Relaxed structures from a DFT study of O on N's site next to a vacancy of B in BN (P63/mmc); at the measured lattice

They can include metastable forms, forms that only their symmetry keeps from distorting, and reference structures, such as a clean host or a free molecule. Many lattices were held, and may come from another functional. Learned potentials proposed many of the starting structures, and made any amorphous part.

A supercell with the defect (47 B, 47 N and 1 O atoms, charge -1, net moment 1 μB), relaxed in r2SCAN:
95
Lattice="7.512 0 6.661 -7.512 0 6.661 0 -8.6741 -6.661" pbc="T T T"
B -0.001 -7.192 -4.995
B -3.764 -7.943 -1.665
B -1.259 -7.944 -1.658
B 1.244 -7.945 -1.66
B 3.749 -7.944 -1.668
N -2.51 -7.22 -1.665
N -0.006 -7.22 -1.666
N 2.497 -7.22 -1.667
B -2.511 -5.774 -1.67
B -0.006 -5.774 -1.679
B 2.495 -5.774 -1.675
N -1.259 -5.051 -1.682
N 1.245 -5.052 -1.678
N -0.007 -2.883 -1.675
N -3.748 -7.957 1.666
N -1.244 -7.964 1.666
N -6.261 -7.932 1.666
N 1.265 -7.939 1.666
N 3.762 -7.945 1.666
N 6.265 -7.937 1.666
B -5 -7.214 1.666
B -2.489 -7.239 1.666
B 0.005 -7.239 1.666
B 2.504 -7.228 1.666
B 5.005 -7.229 1.666
N -5.006 -5.774 1.667
N -2.497 -5.788 1.667
N -0.002 -5.784 1.667
N 2.493 -5.781 1.666
N 4.984 -5.79 1.666
B -3.752 -5.054 1.667
B -1.25 -5.061 1.667
B 1.244 -5.059 1.667
B 3.736 -5.063 1.666
B 6.22 -5.045 1.665
N -3.727 -3.611 1.668
N -1.242 -3.612 1.667
N 1.244 -3.611 1.667
N 3.726 -3.62 1.666
B -2.492 -2.886 1.667
B 0.001 -2.884 1.667
B 2.49 -2.886 1.666
N -2.484 -1.437 1.667
N 0.009 -1.435 1.667
N 2.506 -1.44 1.666
B -1.241 -0.71 1.666
B 1.258 -0.705 1.666
B -1.259 -7.945 4.988
B 1.245 -7.945 4.989
N -2.51 -7.22 4.994
N -0.006 -7.22 4.995
N 2.497 -7.22 4.996
B -2.511 -5.774 5
B -0.007 -5.774 5.008
B 2.495 -5.774 5.004
N -3.763 -5.051 4.995
N -1.259 -5.051 5.012
N 1.245 -5.052 5.007
N 3.749 -5.051 4.995
B -6.269 -3.604 4.966
B -3.765 -3.605 4.993
B -1.256 -3.604 5.014
B 1.243 -3.604 5.024
B 3.747 -3.604 4.997
B 6.256 -3.604 4.976
N -5.014 -2.883 4.986
N -2.51 -2.883 5.011
N -0.007 -2.883 5.004
N 2.498 -2.883 5.004
N 5.002 -2.883 4.979
B -5.016 -1.438 4.982
B -2.51 -1.437 5.007
B -0.007 -1.44 5.024
B 2.496 -1.438 5.007
B 5.002 -1.437 4.983
N -3.762 -0.714 4.997
N -1.259 -0.714 5.008
N 1.246 -0.714 5.006
N 3.75 -0.714 4.993
N -0.023 -5.745 8.327
B 1.24 -4.991 8.327
O -1.378 -3.679 8.325
N 1.325 -3.602 8.327
B -2.521 -2.926 8.326
B 2.506 -2.882 8.328
N -2.492 -1.48 8.326
N 0.045 -1.398 8.326
N 2.539 -1.43 8.327
B -1.201 -0.775 8.326
B -3.735 -0.735 8.327
B 1.262 -0.737 8.327
B 3.768 -0.719 8.328
B -0.007 -1.44 11.627
N -1.259 -0.714 11.644
N 1.246 -0.714 11.645

A supercell with the defect (47 B, 47 N and 1 O atoms, charge -1, net moment 1 μB), relaxed in HSE06:
95
Lattice="7.512 0 6.661 -7.512 0 6.661 0 -8.6741 -6.661" pbc="T T T"
B -0.001 -7.191 -4.995
B -3.763 -7.943 -1.664
B -1.259 -7.944 -1.658
B 1.245 -7.945 -1.66
B 3.749 -7.944 -1.669
N -2.51 -7.22 -1.664
N -0.006 -7.22 -1.666
N 2.498 -7.22 -1.668
B -2.511 -5.774 -1.669
B -0.006 -5.774 -1.679
B 2.496 -5.774 -1.676
N -1.258 -5.051 -1.681
N 1.245 -5.052 -1.679
N -0.007 -2.883 -1.673
N -3.748 -7.957 1.666
N -1.244 -7.964 1.666
N -6.261 -7.931 1.666
N 1.265 -7.939 1.666
N 3.761 -7.945 1.666
N 6.266 -7.936 1.666
B -4.999 -7.213 1.666
B -2.488 -7.239 1.666
B 0.005 -7.239 1.666
B 2.504 -7.228 1.666
B 5.004 -7.23 1.666
N -5.006 -5.773 1.667
N -2.496 -5.788 1.667
N -0.002 -5.784 1.666
N 2.492 -5.781 1.666
N 4.982 -5.791 1.666
B -3.751 -5.054 1.667
B -1.25 -5.061 1.667
B 1.243 -5.059 1.666
B 3.735 -5.064 1.666
B 6.216 -5.047 1.665
N -3.726 -3.611 1.667
N -1.242 -3.612 1.667
N 1.243 -3.611 1.666
N 3.723 -3.621 1.666
B -2.491 -2.886 1.667
B 0.001 -2.883 1.667
B 2.489 -2.885 1.666
N -2.483 -1.437 1.666
N 0.009 -1.435 1.666
N 2.506 -1.439 1.666
B -1.241 -0.71 1.666
B 1.258 -0.704 1.666
B -1.258 -7.944 4.988
B 1.245 -7.945 4.99
N -2.51 -7.22 4.994
N -0.006 -7.22 4.996
N 2.498 -7.22 4.997
B -2.511 -5.774 4.999
B -0.006 -5.774 5.008
B 2.496 -5.774 5.005
N -3.762 -5.052 4.994
N -1.259 -5.051 5.011
N 1.245 -5.052 5.008
N 3.75 -5.051 4.996
B -6.269 -3.604 4.966
B -3.764 -3.605 4.992
B -1.256 -3.604 5.013
B 1.243 -3.604 5.025
B 3.748 -3.605 4.998
B 6.256 -3.604 4.978
N -5.014 -2.883 4.986
N -2.51 -2.883 5.009
N -0.007 -2.883 5.003
N 2.498 -2.883 5.004
N 5.002 -2.883 4.981
B -5.016 -1.438 4.983
B -2.51 -1.437 5.007
B -0.007 -1.44 5.024
B 2.496 -1.438 5.007
B 5.002 -1.437 4.983
N -3.762 -0.714 4.997
N -1.258 -0.714 5.008
N 1.246 -0.714 5.005
N 3.75 -0.714 4.993
N -0.024 -5.743 8.327
B 1.241 -4.991 8.327
O -1.387 -3.684 8.325
N 1.326 -3.599 8.328
B -2.524 -2.927 8.326
B 2.51 -2.881 8.328
N -2.491 -1.481 8.326
N 0.048 -1.399 8.325
N 2.541 -1.429 8.327
B -1.2 -0.774 8.326
B -3.734 -0.736 8.327
B 1.264 -0.734 8.326
B 3.769 -0.719 8.328
B -0.006 -1.44 11.628
N -1.258 -0.714 11.644
N 1.246 -0.714 11.646

A supercell with the defect (47 B, 47 N and 1 O atoms, charge -1, net moment 1 μB), relaxed in PBEsol:
95
Lattice="7.512 0 6.661 -7.512 0 6.661 0 -8.6741 -6.661" pbc="T T T"
B 0 -7.191 -4.995
B -3.765 -7.944 -1.664
B -1.26 -7.945 -1.656
B 1.243 -7.945 -1.658
B 3.747 -7.944 -1.669
N -2.511 -7.22 -1.663
N -0.007 -7.221 -1.665
N 2.496 -7.22 -1.668
B -2.512 -5.774 -1.669
B -0.008 -5.775 -1.681
B 2.494 -5.774 -1.678
N -1.26 -5.052 -1.683
N 1.244 -5.052 -1.683
N -0.008 -2.884 -1.68
N -3.748 -7.956 1.666
N -1.243 -7.966 1.666
N -6.26 -7.931 1.666
N 1.265 -7.942 1.666
N 3.763 -7.944 1.666
N 6.267 -7.936 1.666
B -4.999 -7.213 1.666
B -2.488 -7.24 1.666
B 0.006 -7.24 1.667
B 2.505 -7.228 1.666
B 5.007 -7.227 1.666
N -5.007 -5.771 1.667
N -2.497 -5.789 1.667
N -0.001 -5.785 1.667
N 2.493 -5.781 1.666
N 4.986 -5.788 1.665
B -3.752 -5.054 1.667
B -1.249 -5.061 1.667
B 1.244 -5.059 1.667
B 3.738 -5.063 1.666
B 6.223 -5.042 1.665
N -3.728 -3.611 1.668
N -1.242 -3.612 1.668
N 1.245 -3.611 1.667
N 3.728 -3.62 1.666
B -2.491 -2.886 1.667
B 0.002 -2.883 1.667
B 2.492 -2.885 1.666
N -2.482 -1.436 1.667
N 0.01 -1.435 1.667
N 2.507 -1.439 1.666
B -1.239 -0.71 1.666
B 1.259 -0.704 1.666
B -1.26 -7.945 4.986
B 1.243 -7.945 4.988
N -2.511 -7.22 4.993
N -0.008 -7.221 4.995
N 2.496 -7.22 4.997
B -2.512 -5.774 4.998
B -0.008 -5.775 5.01
B 2.494 -5.774 5.007
N -3.764 -5.052 4.992
N -1.26 -5.052 5.012
N 1.244 -5.052 5.013
N 3.748 -5.052 4.998
B -6.27 -3.605 4.96
B -3.765 -3.605 4.99
B -1.258 -3.604 5.015
B 1.242 -3.605 5.03
B 3.746 -3.605 5
B 6.254 -3.604 4.975
N -5.015 -2.883 4.98
N -2.511 -2.883 5.009
N -0.008 -2.883 5.009
N 2.497 -2.883 5.01
N 5.001 -2.883 4.98
B -5.017 -1.438 4.978
B -2.512 -1.437 5.008
B -0.008 -1.44 5.029
B 2.495 -1.438 5.012
B 5.001 -1.437 4.982
N -3.763 -0.714 4.995
N -1.26 -0.715 5.011
N 1.245 -0.715 5.012
N 3.749 -0.714 4.994
N -0.022 -5.744 8.327
B 1.24 -4.99 8.326
O -1.367 -3.672 8.325
N 1.317 -3.595 8.326
B -2.518 -2.925 8.326
B 2.506 -2.881 8.327
N -2.491 -1.478 8.326
N 0.047 -1.408 8.326
N 2.541 -1.429 8.327
B -1.2 -0.776 8.326
B -3.734 -0.735 8.327
B 1.263 -0.738 8.326
B 3.77 -0.718 8.328
B -0.008 -1.44 11.622
N -1.259 -0.715 11.64
N 1.245 -0.715 11.64

A supercell with the defect (47 B, 47 N and 1 O atoms, charge -1, net moment 1 μB), relaxed in RPBE:
95
Lattice="7.512 0 6.661 -7.512 0 6.661 0 -8.6741 -6.661" pbc="T T T"
B 0 -7.191 -4.995
B -3.764 -7.943 -1.664
B -1.259 -7.944 -1.656
B 1.244 -7.945 -1.658
B 3.748 -7.944 -1.669
N -2.511 -7.22 -1.664
N -0.007 -7.22 -1.666
N 2.497 -7.22 -1.668
B -2.512 -5.774 -1.671
B -0.007 -5.774 -1.683
B 2.495 -5.774 -1.678
N -1.259 -5.051 -1.687
N 1.245 -5.052 -1.685
N -0.007 -2.883 -1.687
N -3.749 -7.956 1.666
N -1.243 -7.967 1.666
N -6.26 -7.931 1.666
N 1.264 -7.943 1.666
N 3.762 -7.945 1.666
N 6.266 -7.936 1.666
B -5 -7.212 1.666
B -2.488 -7.24 1.666
B 0.005 -7.241 1.666
B 2.504 -7.229 1.666
B 5.006 -7.227 1.666
N -5.008 -5.771 1.666
N -2.497 -5.789 1.667
N -0.002 -5.785 1.667
N 2.493 -5.782 1.666
N 4.987 -5.787 1.665
B -3.753 -5.054 1.667
B -1.25 -5.061 1.667
B 1.244 -5.06 1.666
B 3.738 -5.063 1.666
B 6.223 -5.042 1.664
N -3.73 -3.611 1.667
N -1.243 -3.612 1.667
N 1.245 -3.611 1.667
N 3.729 -3.62 1.666
B -2.493 -2.886 1.667
B 0.001 -2.884 1.667
B 2.492 -2.885 1.666
N -2.484 -1.437 1.666
N 0.01 -1.435 1.667
N 2.507 -1.439 1.666
B -1.24 -0.71 1.666
B 1.259 -0.705 1.666
B -1.259 -7.945 4.986
B 1.244 -7.945 4.988
N -2.511 -7.22 4.993
N -0.007 -7.22 4.996
N 2.497 -7.22 4.998
B -2.512 -5.774 5.001
B -0.007 -5.774 5.013
B 2.495 -5.774 5.008
N -3.763 -5.052 4.993
N -1.259 -5.051 5.017
N 1.245 -5.052 5.015
N 3.749 -5.051 4.997
B -6.269 -3.605 4.956
B -3.765 -3.605 4.992
B -1.257 -3.604 5.021
B 1.243 -3.605 5.035
B 3.747 -3.605 4.998
B 6.255 -3.604 4.969
N -5.015 -2.883 4.98
N -2.511 -2.883 5.014
N -0.007 -2.883 5.017
N 2.497 -2.883 5.011
N 5.001 -2.883 4.976
B -5.016 -1.438 4.978
B -2.511 -1.437 5.011
B -0.007 -1.44 5.034
B 2.495 -1.438 5.012
B 5.001 -1.437 4.979
N -3.762 -0.714 4.997
N -1.259 -0.714 5.014
N 1.246 -0.715 5.013
N 3.75 -0.714 4.993
N -0.022 -5.744 8.326
B 1.239 -4.988 8.326
O -1.361 -3.668 8.325
N 1.311 -3.594 8.325
B -2.517 -2.925 8.325
B 2.503 -2.882 8.327
N -2.491 -1.479 8.325
N 0.046 -1.414 8.326
N 2.539 -1.43 8.327
B -1.199 -0.777 8.326
B -3.734 -0.735 8.326
B 1.26 -0.74 8.327
B 3.769 -0.719 8.328
B -0.007 -1.44 11.618
N -1.259 -0.715 11.638
N 1.246 -0.715 11.639
